{"formula": "amorphous SiO2 with 4.1 OH per nm²", "case": "reaction [C2H3O2]* + Hf(NMe2)4 → NMe2* + [C2H3O2]Hf(NMe2)3 (Hf(NMe2)4 = tetrakis(dimethylamido)hafnium) at a full inhibitor layer of acetic acid (bound by AcOH + OH* → C2H3O2* + H2O; 3.4 per nm²), less one molecule per cell,, 1.45 nm² cell, gas at 10 Pa", "xc": "transition-state theory on rev-vdW-DF2//r2SCAN+rVV10", "remark": "not checked against measurements; an unconfirmed saddle; one patch of a glass that a learned potential made; the slab has a lower form; with estimated vibrations", "log10 of the net rate per site in s⁻¹, ignoring competing reactions (150 °C)": -2.3, "log10 of the net rate per site in s⁻¹, ignoring competing reactions (250 °C)": -2.9, "log10 of the net rate per site in s⁻¹, ignoring competing reactions (350 °C)": -3.3}